Computed values

Crystal & Space group & Case & Functional & Computed smallest direct gap [eV] & expt. \\
\hline
wurtzite AlSb & P63mc & +1% biaxial strain in the (11-20) plane, other dimensions held & GW (G₀W₀@PBEsol) & 1.441 & unstrained AlSb (F-43m): smallest direct gap 2.22 eV (300 K) \\
monoclinic Ge$_3$SiO$_8$ & P2, #3 & - & PBEsol & 2.639 & - \\